4H-silicon carbide (#186), F–Si complex (F_C–Si_C), 4H polytype, charge -1, on the C site with 4 Si at 1.89 Å, atom: Si with 4 Si at 2.17 to 2.21 Å, part of the defect by HSE06 ΔSCF on r²SCAN geometries (remark: such values missed their lab check; the frozen core may make Si's shifts 10 to 20% too large) → Si 2p core-level binding energy shift relative to the average over Si sites in the perfect crystal -3.18 eV
SiO2-covered 4H-SiC(1-100), Si atom (bonded to 2 O at 1.66 to 1.73 Å and 1 C at 1.99 Å; 2.7 Å from the defect's centre; 1.4 Å into the amorphous SiO2 from the interface) at interstitial C (charge -1; spin moment 1 μB; 0.9 Å into the 4H-SiC from the interface) in a stack by HSE06 ΔSCF (remark: atoms' shifts narrowly missed their lab check; one small model of the interface; the mean of any spin-split line; includes a wider rearrangement of the stack; atoms move off their sites; the frozen core made Si's shifts 12% too large in test molecules) → Si 2p core-level shift relative to the same atom in the defect-free structure -2.03 eV